First-principles data

- SrThBr6 [P-31c]: r²SCAN+rVV10 ρ_calc 4.26 g/cm³, energy relative to competing phases 63 meV/atom, E_coh 4.24 eV per atom
- BClMg2N2 [#44]: r2SCAN meta-GGA total magnetic moment per atom 0.00 Bohr magnetons per atom